Q: What does r²SCAN give for Ni2RhCu3Be4 [P4/mmm]?
A: The net magnetic moment is 0.0 μB per atom.

Q: What does r²SCAN give for kotoite (magnesium orthoborate)?
A: The net magnetic moment is 0.0 μB per atom.

Q: What does r²SCAN+rVV10 give for LiClO2 (lithium chlorite) [P42/ncm]?
A: The net magnetic moment is 0.0 μB per atom.

Task: estimate the r²SCAN result for CaY2CF4 [R3m].
Answer: net magnetic moment 0.0 μB per atom

Q: What does r²SCAN+rVV10 give for Cu2O (copper(I) oxide) [Pn-3m]?
A: The net magnetic moment is 0.0 μB per atom.

Task: estimate the r²SCAN result for YAgSn2 [P4/mmm].
Answer: net magnetic moment 0.0 μB per atom

Q: What does r²SCAN+rVV10 give for KPbBr3 [R-3]?
A: The net magnetic moment is 0.0 μB per atom.

Q: What does PBE0 give for Cs6LaSc(AsO4)4 [C2/m]?
A: The net magnetic moment is 0.0 μB per atom.

Q: What does r²SCAN give for LaAgSi [P63/mmc]?
A: The net magnetic moment is 0.0 μB per atom.

Task: estimate the r²SCAN result for ThRhAs [P63/mmc].
Answer: net magnetic moment 0.0 μB per atom

Task: estimate the r²SCAN result for beta-calcium tetraborate.
Answer: net magnetic moment 0.0 μB per atom

Task: estimate the GGA-PBEsol result for LaMg3P3 [P63/mmc].
Answer: net magnetic moment 0.0 μB per atom

Q: What does r²SCAN give for Ca2SiO4 (C2S) [Pna21]?
A: The net magnetic moment is 0.0 μB per atom.

Q: What does r²SCAN give for Li2Sr3Rh7 [R-3m] (remark: the magnetic order is undecided)?
A: The net magnetic moment is 0.1 μB per atom.

Task: estimate the r²SCAN result for Ni2Ga2Ge [P-3m1].
Answer: net magnetic moment 0.0 μB per atom

Q: What does HSE06+D3 give for chalcopyrite copper aluminium diselenide?
A: The net magnetic moment is 0.0 μB per atom.

Q: What does r²SCAN give for Y5Pd2Tl [Cmcm]?
A: The net magnetic moment is 0.1 μB per atom.

Task: estimate the r²SCAN result for Hf2WC3 [C2/m].
Answer: net magnetic moment 0.0 μB per atom

Task: estimate the r²SCAN+rVV10 result for LaIr [Cmcm].
Answer: net magnetic moment 0.0 μB per atom

Task: estimate the r²SCAN result for NaBa2VO5 [P21/m].
Answer: net magnetic moment 0.0 μB per atom

Q: What does r²SCAN+rVV10 give for Pb2TeO5 [C2/c]?
A: The net magnetic moment is 0.0 μB per atom.

Q: What does BEEF-vdW give for TiNiGe [Pnma]?
A: The net magnetic moment is 0.0 μB per atom.

Task: estimate the r²SCAN result for Ti3Ru5Ge2 [R-3m].
Answer: net magnetic moment 0.0 μB per atom

Q: What does r²SCAN+U give for NaTaMoO6 [Ima2]?
A: The net magnetic moment is 0.0 μB per atom.